compound  space group  theory  remark  formation enthalpy [eV/atom]
HfWO₅  I4mm  DFT-LDA  doubtful: it includes the strain energy of another functional's geometry  -2.89
Bi₂FeAlO₆  I4/m  DFT-LDA  -  -1.96